formula & symmetry & method & result \\
\hline
Zr$_3$GaAl$_3$ & C2/m, No. 12 & r²SCAN & resistivity times mean free path along worst axis 29.0 ×10⁻¹⁶ Ω m² \\
SrRh$_2$Zn$_2$ & I4/mmm, No. 139 & r²SCAN & resistivity times mean free path along worst axis 19.9 ×10⁻¹⁶ Ω m² \\
Rh3Cu5 & R-3m & r²SCAN & resistivity times mean free path along worst axis 8.24 ×10⁻¹⁶ Ω m²; spin polarisation of current 2 % \\
ScMgRh & I4mm & r²SCAN & resistivity times mean free path along worst axis 72.4 ×10⁻¹⁶ Ω m² \\
Zr$_2$IrGe & P2$_1$/m, No. 11 & r²SCAN & resistivity times mean free path along worst axis 17.0 ×10⁻¹⁶ Ω m² \\
Sc$_5$Pt$_4$Ge$_6$ & Immm, No. 71 & r²SCAN & resistivity times mean free path along worst axis 59.6 ×10⁻¹⁶ Ω m² \\
Sc$_2$Ni$_3$Pt$_3$ & Pmmm, No. 47 & r²SCAN & resistivity times mean free path along worst axis 22.7 ×10⁻¹⁶ Ω m²; spin polarisation of current -4 % \\
Ga$_7$Al$_3$ & C2/m, No. 12 & r²SCAN & resistivity times mean free path along worst axis 7.22 ×10⁻¹⁶ Ω m² \\
Ti6GaSb2 & P-62m & r²SCAN & resistivity times mean free path along worst axis 61.3 ×10⁻¹⁶ Ω m² \\
Ca$_3$CeTi$_4$O$_{12}$ & Pm, No. 6 & r2SCAN+U & resistivity times mean free path along worst axis 52.3 ×10⁻¹⁶ Ω m²; spin polarisation of current 100 % \\
MgVSn$_4$ & I4/mcm, No. 140 & r²SCAN & resistivity times mean free path along worst axis 21.8 ×10⁻¹⁶ Ω m²; spin polarisation of current -58 % \\
LaCoRhP$_2$ & I-4m2, No. 119 & r²SCAN & resistivity times mean free path along worst axis 19.2 ×10⁻¹⁶ Ω m² \\
Y$_2$Mg$_3$Rh$_2$ & C2/m, No. 12 & r²SCAN & resistivity times mean free path along worst axis 24.8 ×10⁻¹⁶ Ω m² \\
Zr3FeCo8 & R3m & r²SCAN & resistivity times mean free path along worst axis 21.8 ×10⁻¹⁶ Ω m²; spin polarisation of current 42 % \\
Zr$_4$SnSe$_8$ & R-3m, No. 166 & r2SCAN+rVV10 & resistivity times mean free path along worst axis 813 ×10⁻¹⁶ Ω m² \\
MgNiZn & I4mm, No. 107 & r²SCAN & resistivity times mean free path along worst axis 12.3 ×10⁻¹⁶ Ω m² \\
Zr$_3$Pd$_2$Al$_4$ & C2/m, No. 12 & r²SCAN & resistivity times mean free path along worst axis 24.5 ×10⁻¹⁶ Ω m² \\
YRu$_4$Si$_2$ & P4$_2$/mnm, No. 136 & r²SCAN & resistivity times mean free path along worst axis 18.1 ×10⁻¹⁶ Ω m² \\
La$_3$RuIn & P6$_3$/mmc, No. 194 & r²SCAN & resistivity times mean free path along worst axis 44.9 ×10⁻¹⁶ Ω m² \\
Sc$_4$HfZr$_3$ & C2/m, No. 12 & r²SCAN & resistivity times mean free path along worst axis 14.2 ×10⁻¹⁶ Ω m²; spin polarisation of current -6 % \\
Ca3Ag2Sn3 & Cmcm & r²SCAN & resistivity times mean free path along worst axis 36.3 ×10⁻¹⁶ Ω m² \\
La2Ni3Ga4Al & P-4m2 & r²SCAN & resistivity times mean free path along worst axis 34.7 ×10⁻¹⁶ Ω m² \\
MgCo6Zn6 & Immm & r²SCAN & resistivity times mean free path along worst axis 15.4 ×10⁻¹⁶ Ω m²; spin polarisation of current 75 % \\
Sc$_3$OsC$_4$ & C2/m, No. 12 & r²SCAN & resistivity times mean free path along worst axis 55.8 ×10⁻¹⁶ Ω m² \\